HSE06 hybrid DFT predicts that Si5GeP8 (Cc, no. 9) has a computed lowest direct bandgap of 1.193 eV.

r2SCAN+rVV10 predicts that C2H2Cl4 (P21/c, no. 14) has a computed lowest direct bandgap of 5.592 eV.